DFT results

At the hybrid DFT (HSE06) level, Pb₄Se₃Te (space group Imm2) (remark: doubtful: it includes the strain energy of another functional's geometry) shows an energy of formation of -0.55 eV per atom. According to hybrid DFT (HSE06), Co₄PtNi₈ (space group C2/m) (remark: doubtful: it includes the strain energy of another functional's geometry) has an energy of formation of -0.13 eV per atom. According to PET-OMAD-S (machine-learned potential), Na2PbGeCl6 (space group R3) has an energy of formation of -1.32 eV per atom. At the rVV10 level, an isolated sheet of NiSe (space group R-3m) (1-layer-thick film) shows an energy of formation of -0.13 eV per atom. According to DFT (PBEsol), Ba₈SnGe₃P₈ (space group P1) has an energy of formation of -0.87 eV per atom. At the rev-vdW-DF2 level, Hf₃ZrPd₂ (space group P4mm) (remark: doubtful: it includes the strain energy of another functional's geometry) shows an energy of formation of -0.53 eV per atom. At the DFT (PBEsol) level, an isolated sheet of Pt₃S₂Te₂Se₂ shows an energy of formation of -0.34 eV per atom. According to PET-MAD-S 1.6 (machine-learned potential), Hf₅Ti₃Ru₂ (space group P1) has an energy of formation of -0.31 eV per atom. According to DFT (PBEsol), Cu₂ZnGa₂Se₂S₃ (space group Cm) has an energy of formation of -0.57 eV per atom. According to WC, Zn₂OS (space group I-42d) (remark: doubtful: it includes the strain energy of another functional's geometry) has an energy of formation of -1.09 eV per atom. At the PET-OMat-S (machine-learned potential) level, MgTl2SiSe4 (space group I-42m) shows an energy of formation of -0.67 eV per atom. At the MS-B86bl level, Mg₂Pt₅As₂ (space group P4/mmm) shows an energy of formation of -0.50 eV per atom.